Calculated properties

r2SCAN run on Ti₅N₂ (titanium nitride) [C2/c], (31-1) face finished: work function = 3.05 eV
HSE06 run on La₃YO₆ (lanthanum yttrium oxide) [Ia-3] finished: volume = 17.4 Å³ per atom
r2SCAN+DMFT at 600 K, paramagnetic run on cubic perovskite BaMoO3 [Pm-3m], double counting: following, kelvin: 600 finished: paramagnet's gap by DMFT = 0.0 eV
r2SCAN run on Ca2Cu2HfS5 [C2/m] finished: volume = 19.3 Å³ per atom
HSE06 run on rhombohedral neodymium aluminate finished: lattice thermal conductivity in its best direction at 300 K by the Boltzmann equation in HSE06 = 8.61 W/(m K)
r2SCAN+rVV10 run on B1 Cu1 S1 Se1(221) slab [Cc] finished: surface energy = 0.60 J/m²
Meep, on r2SCAN with the gap of HSE06 run on AlSbO3 [R-3] finished: efficiency of a flat lens's zone at 365 nm = 61.6 %
r2SCANh run on Ruddlesden-Popper Ba₂ZrO₄ [I4/mmm] finished: calculated least direct gap = 4.63 eV, calculated band gap with spin-orbit coupling = 4.46 eV, density = 6.06 g/cm³, energy above competing phases = -9 meV/atom
r2SCAN run on spinel cadmium indate(100) slab finished: surface energy = 1.17 J/m²
r2SCAN with the coupling to phonons run on ScTi₄N₅ (scandium titanium nitride) [C2/m] finished: Sommerfeld coefficient γ in r2SCAN = 13.38 mJ/(mol K²)
r2SCAN run on ZnBeSe₂ (zinc beryllium selenide) [I-42d] finished: formation energy = -0.89 eV per atom
r2SCAN run on diiron arsenide (Fe₂As) [P4/nmm] finished: shear modulus = 34 GPa, Young's modulus = 91 GPa
an optimally tuned hybrid with spin-orbit coupling run on HgIn₂O₄ (mercury indium oxide) [Fd-3m] finished: calculated band gap = 1.75 eV
r2SCAN run on intermetallic Sc₃MgRu₄ [Im-3m] finished: volume = 16.0 Å³ per atom
r2SCAN run on ScCrC₂ (scandium chromium carbide) [Pmmn] finished: formation energy = -0.37 eV per atom
r2SCAN+U with the gap of HSE06, with independent particles run on CaCuO₂ (calcium copper oxide) [P4/mmm] finished: film's extinction coefficient k at 248 nm = 0.67, film's refractive index n at 248 nm = 1.97
r2SCAN run on Mg1 O3 Sb1 [R3] finished: magnetic moment = 0.00 μB per atom
a model fitted to full electron-phonon transport (PBEsol, on bands fitted to HSE06's, with spin-orbit coupling) run on Cd2 P4 Si1 Sn1 [I-4] finished: best power factor with holes, as a mean over directions, by a model fitted to full matrix elements = 22 μW/(cm K²)
r2SCAN run on C3 Hf2 O1 Zr2 [C2/m] finished: bulk modulus = 232 GPa
r2SCAN run on D03 FeCo₃ finished: shear modulus = 104 GPa, Young's modulus = 267 GPa
Boltzmann equation in the hybrid HSE06 run on HgCrTeO6 [P312], temperature: 300 finished: mean width of the phonons, as a share of their frequency, at 300 K by the Boltzmann equation in HSE06 = 1.63 %, share of the lattice thermal conductivity that is tunnelling between modes at 300 K by the Boltzmann equation in HSE06 = 3.12 %
HSE06 run on indium phosphate (InPO₄) [Pnma] (remark: without LO-TO splitting) finished: highest zone-center phonon = 1167 cm⁻¹
Meep, on r2SCAN run on intermetallic MgZr₃Tc₂ [P4/mmm] finished: contrast of the mask's dense lines = 91.4 %, mask's difference in best focus between two pitches = 13.0 nm
G0W0 from r2SCAN, with spin-orbit coupling where it matters, at 300 K run on InSbTe3 [R3m] finished: density-of-states mass of the holes by G0W0 = 0.58 mₑ
Boltzmann equation in r2SCAN run on YGa₃N₄ (yttrium gallium nitride) [Cm] finished: share of the lattice thermal conductivity that is tunnelling between modes at 300 K by the Boltzmann equation in r2SCAN = 1.00 %, ratio of the best direction's lattice thermal conductivity to the worst's at 300 K by the Boltzmann equation in r2SCAN = 2.16, lattice thermal conductivity in its worst direction at 300 K by the Boltzmann equation in r2SCAN = 16.33 W/(m K), mean width of the phonons, as a share of their frequency, at 300 K by the Boltzmann equation in r2SCAN = 0.70 %, mean lattice thermal conductivity in r2SCAN at 300 K = 24.2 W/(m K)
r2SCAN run on Cu2 S1 Si1 Te3 Zn1 [Cm] finished: lattice thermal conductivity along a at 300 K by the Boltzmann equation in r2SCAN = 6.00 W/(m K), lattice thermal conductivity along b at 300 K by the Boltzmann equation in r2SCAN = 6.44 W/(m K), lattice thermal conductivity along c at 300 K by the Boltzmann equation in r2SCAN = 5.80 W/(m K), free path beyond which half of the heat is carried at 300 K by the Boltzmann equation in r2SCAN = 112.0 nm, mean lattice thermal conductivity with one isotope of each element at 300 K by the Boltzmann equation in r2SCAN = 6.10 W/(m K), share of the heat-carrying phonons' scattering that is by four-phonon collisions at 300 K by the Boltzmann equation in r2SCAN = 12.2 %
r2SCAN run on P2 Sc3 Te1 [Immm] finished: volume = 20.9 Å³ per atom
Boltzmann equation in r2SCAN+rVV10 run on MgCdS₂ (magnesium cadmium sulfide) [Pmn2₁] finished: share of the lattice thermal conductivity that is tunnelling between modes at 300 K by the Boltzmann equation in r2SCAN = 1.00 %, ratio of the best direction's lattice thermal conductivity to the worst's at 300 K by the Boltzmann equation in r2SCAN = 1.52, lattice thermal conductivity in its worst direction at 300 K by the Boltzmann equation in r2SCAN = 6.41 W/(m K), mean width of the phonons, as a share of their frequency, at 300 K by the Boltzmann equation in r2SCAN = 1.10 %, mean lattice thermal conductivity in r2SCAN with dispersion forces at 300 K = 7.9 W/(m K)
Boltzmann equation in r2SCAN, with S's mass set to 79 run on Ta₂Ni₃S₈ (tantalum nickel sulfide) [Pbam], temperature: 300, mass of: S, mass: 79.0 finished: mean lattice thermal conductivity at 300 K by the Boltzmann equation in r2SCAN, with one element's mass changed = 11.12 W/(m K), lattice thermal conductivity in its best direction at 300 K by the Boltzmann equation in r2SCAN, with one element's mass changed = 25.58 W/(m K), lattice thermal conductivity in its worst direction at 300 K by the Boltzmann equation in r2SCAN, with one element's mass changed = 3.40 W/(m K), ratio of the best direction's lattice thermal conductivity to the worst's at 300 K by the Boltzmann equation in r2SCAN, with one element's mass changed = 7.52, mean lattice thermal conductivity with one isotope of each element at 300 K by the Boltzmann equation in r2SCAN, with one element's mass changed = 11.31 W/(m K), mean width of the phonons, as a share of their frequency, at 300 K by the Boltzmann equation in r2SCAN, with one element's mass changed = 0.64 %
HSE06 run on Sb3 Sc1 Te6 [R-3m] finished: calculated band gap = 0.98 eV
HSE06 run on dolomite-type SrSn(BO₃)₂ finished: lattice thermal conductivity in its best direction at 300 K by the Boltzmann equation in HSE06 = 8.93 W/(m K)
r2SCAN run on CdZnSn₂Sb₄ (cadmium zinc tin antimonide) [I-4] finished: electron-phonon coupling λ with 0.1 holes per atom in r2SCAN = 0.33, logarithmic mean energy of the phonons that couple with 0.1 holes per atom in r2SCAN = 8.4 meV, superconducting temperature by anisotropic theory with 0.1 holes per atom in r2SCAN = 0.0 K, superconducting temperature with 0.1 holes per atom in r2SCAN = 0.0 K